Calculated properties

Within harmonic transition-state theory on rev-vdW-DF2, *AlH(CH3)2Cl + *NiCl → *Al(CH3)2Cl + *NiHCl on Al-terminated NiAl(100) (remark: this method missed its lab check on barriers; a bond is so stretched that an adsorbate may be little more than its pieces; further bonds break past the saddle) is found to have a common logarithm of the rate constant of the forward reaction in s⁻¹ per site, at 200 °C and unit coverages of 5.8, a common logarithm of the rate constant of the forward reaction in s⁻¹ per site, at 300 °C and unit coverages of 7.3 and a common logarithm of the rate constant of the forward reaction in s⁻¹ per site, at 400 °C and unit coverages of 8.3.
Within LAK on r²SCAN geometries, an H atom (of a hydroxyl; nearest O at 0.967 and 2.14 Å; its O has Zn at 2.01 Å (which has 5 O), Ga at 2.06 Å (6 O)) at interstitial H (charge -1; as a hydroxyl; nearest metals Zn at 2.5 Å, Ga at 2.5 Å, Zn at 2.5 Å, Ga at 2.7 Å and Zn at 3.0 Å) in amorphous 1:3:6 indium-gallium-zinc oxide (remark: such values missed their lab check, which had only other elements; a learned potential made the glass; metals trap two of the electrons, and in HSE06 such forms are almost never as stable as charge +1; includes a lasting rearrangement of the glass) is found to have a ²H quadrupole coupling constant C_Q of 0.296 MHz and a quadrupole asymmetry parameter η of 0.06.
Within r²SCAN+rVV10//rev-vdW-DF2, cyclo[C(CH2CH3)CH2CH2CHCH] adsorbed on Al/Ru-terminated RuAl(110) (remark: the same calculation in rev-vdW-DF2 missed its lab check; the slab's lower magnetic state isn't used) is found to have a formation energy relative to CH4(g) and H2(g) of 5.29 eV.
the ligand-exchange pathway from TiH3I + AlH3 to TiH4 + AlH2I in the gas phase was studied in ωB97X-D3(BJ), where its Ti-H bond length in the first product (bond formed by the reaction) equals 1.69 Å, its Mayer bond order between the newly bonded Ti and H atoms in the first product equals 0.97, its Hirshfeld charge of Ti in the first product equals 0.57 e, its r_Al–I (new bond in product 2) equals 2.45 Å, its Mayer bond index for the Al-I bond formed in the second product equals 1.20 and its Hirshfeld atomic charge of Al in the second reaction product equals 0.46 e.
The etch step (*C)2(*CH)CH + HCl(g) → (*C)2CHCl + *CH2 (HCl breaking the C-C dimer bond) on diamond(100)(2×1) with a single H on every dimer atom (1.01 nm² supercell) was studied in rev-vdW-DF2//r²SCAN+rVV10 (remark: r2SCAN+rVV10 missed its lab check on barriers; a higher saddle may lie on the way; the saddle covers only a later part of the step; the saddle covers only part of the step), where its E_a,rev equals 0.31 eV.
Within PBEsol on HSE06 geometries, Mg(Hf)-H(i) in orthorhombic HfO2 [Pca2_1] (charge 0, spin 1/2, about C1 symmetry, nucleus: O with 3 Hf at 2.05 to 2.15 Å, 2.76 Å from the atom with the most spin) (remark: this charge is never the stable one; the electron may be partly the host's own) is found to have a Fermi contact hyperfine coupling a_iso of ¹⁷O of -4.05 MHz, an anisotropic ¹⁷O hyperfine coupling constant b (A∥ = a + 2b) of -4.95 MHz, a ¹⁷O NQCC of 2.00 MHz and a Voronoi atomic spin population ρ of 0.029 electrons.
Within HSE06, Li(Mg)-Vac(Mg) in rock-salt MgO (charge -1, spin 1, about C2v symmetry, nucleus: O with 6 Mg at 2.08 to 2.14 Å, 2.93 Å from the atom with the most spin, mean of 4 alike) is found to have a Fermi contact hyperfine coupling a_iso of ¹⁷O of -0.95 MHz, an anisotropic ¹⁷O hyperfine coupling constant b (A∥ = a + 2b) of -2.07 MHz, a ¹⁷O NQCC of -0.57 MHz, a η of 0.68, a Voronoi atomic spin population ρ of 0.021 electrons and a p contribution to the site's PAW-sphere spin magnetisation of 0.020 electrons.
Within r2SCAN, a Zn atom (bonded to 4 O; 3.68 Å from the defect) at interstitial H (charge -1; as H on metal; nearest metals Ga at 1.6 Å, Zn at 2.3 Å, Zn at 2.4 Å, Ga at 2.7 Å and Zn at 3.1 Å) in amorphous In-Ga-Zn oxide (In:Ga:Zn = 1:3:2) (remark: not checked against measurements; a learned potential made the glass; usually not the lowest form at this charge; without the cell's charged background, about 0.2 eV higher per unit of positive charge; with the core hole its sign may differ) is found to have an initial-state zinc 1s core-electron binding energy minus its mean value in the film without defects of -0.04 eV and an initial-state contribution to the Zn 1s binding energy shift, referenced to the same atom with no defect present of -0.09 eV.
Hf(Al)-Hf(Al) in alpha-Al2O3 (charge 0, spin 1, about Ci symmetry, nucleus: Al with 6 O at 1.83 to 1.99 Å, 2.9 Å from the atom with the most spin, mean of 2 alike) was studied in r²SCAN on HSE06 geometries (remark: the ground state is unsure), where its e²qQ/h of ²⁷Al equals 2.17 MHz and its Voronoi atomic spin population ρ equals 0.003 electrons.
Within RPBE, a Co self-adatom on Co(0001) in the presence of 0.25 ML O (remark: the added element's arrangement is assumed) is found to have a d_min(adatom–O) at the lowest-energy adsorption site of 1.86 Å, a Δz from the clean surface's topmost atom, at the most stable binding site of 0.58 Å, a Bader charge at the most stable site of 0.69 e and an adatom local spin magnetic moment, magnitude, by Hirshfeld analysis at the energetically most favourable site of 1.98 μB.
Within PW6B95-D3(BJ)//ωB97X-D3(BJ), the gas-phase abstraction by CH3 from V(N(CH3)2)4, giving V(CH3NCH2)(N(CH3)2)3 + CH4 (remark: the same calculation in ωB97M-V missed its lab check on transition metals' reaction enthalpies; a ground state's spin is unsure) is found to have a ΔH of reaction at 298 K of -107.4 kJ/mol.
A Zn atom (bonded to 4 O and 1 H; to 4 O without the defect; 2.05 Å from the defect) at interstitial H (charge -1; as H on metal; nearest metals Zn at 1.6 Å, Zn at 1.9 Å, Zn at 2.1 Å, Zn at 3.0 Å and Zn at 3.1 Å) in amorphous In-Zn-O with In:Zn = 1:5 was studied in r2SCAN (remark: not checked against measurements; a learned potential made the glass; usually not the lowest form at this charge; without the cell's charged background, about 0.2 eV higher per unit of positive charge; with the core hole its sign may differ), where its initial-state zinc 1s core-electron binding energy minus its mean value in the film without defects equals -0.20 eV and its initial-state contribution to the Zn 1s binding energy shift, referenced to the same atom with no defect present equals -0.33 eV.
Within HSE06 on r²SCAN geometries, Nb on Si's site at the C core of the 90° Shockley partial in SiC [F-43m] (Burgers vector 1/6⟨112⟩, line along ⟨110⟩, glide plane (111), core structure: glide set, with the double-period reconstruction, one defect per 12.3 Å of line) (remark: the same calculation in r2SCAN missed its lab check in Si) is found to have a binding energy to the dislocation (positive = attractive) at a Fermi level 0.55 eV above the VBM of 0.97 eV and a binding energy to the dislocation (positive = attractive) at a Fermi level 2.23 eV above the VBM of 2.50 eV.
Within ωB97M-V/SMD//B3LYP-D4, the reaction of OH⁻(aq) with the low-k SiOCH model cluster Si(CH3)(OH)2-CH3 that cleaves the Si–C bond (3 additional explicit water molecules, 1 M etchant, associative mechanism) (remark: this method missed its lab check; B3LYP-D4 and ωB97M-V disagree, so the saddle may be misplaced) is found to have a gas-phase electronic term ΔE‡_gas of the Gibbs energy of activation at 25 °C of 93.9 kJ/mol, a continuum solvation contribution to the Gibbs energy of activation at 25 °C of 32.6 kJ/mol, a zero-point component ΔE_ZPE of the Gibbs activation energy at 25 °C of -0.8 kJ/mol, a thermal contribution to the activation enthalpy (excluding zero-point energy) at 25 °C of -4.5 kJ/mol and a −TΔ‡S (25 °C) of 11.6 kJ/mol.
Within r²SCAN+rVV10, the reaction O(surface) + H2S(g) → S(surface) + H2O(g) on initially bare tetragonal SrTiO3(001), SrO-ended, after replacing 14.9 O per nm² by S (1.21 nm² cell) (remark: not checked against measurements; a rebuilt layer, which a real surface needn't reach; the slab may be too thin) is found to have a mean reaction energy between zero coverage and this coverage of 0.37 eV and a mean reaction energy between 9.9 nm⁻² and this coverage of 0.77 eV.
Within r²SCAN+rVV10, the reaction O-SiH2(NHtBu)* + iPrOH → O-SiH2(OiPr)* + tBuNH2 (co-reactant's ligand exchange; following O-H* + SiH2(NHtBu)2 → O-SiH2(NHtBu)* + tBuNH2; the grafted Si is bonded to one O of the surface) on α-cristobalite SiO2(101) with 4.9 single silanols per nm² (1.63 nm² cell) is found to have a saddle-point distance R(Si···O) of the bond formed in the reaction of 2.10 Å, a saddle-point distance R(H···O) of the bond formed in the reaction of 1.31 Å, a saddle-point distance R(H···N) of the bond formed in the reaction of 1.05 Å, a transition-state O-H bond length, shorter of the two bonds broken of 1.11 Å, a transition-state O-H bond length, longer of the two bonds broken of 1.77 Å and a TS bond length of the scissile Si-N bond of 1.86 Å.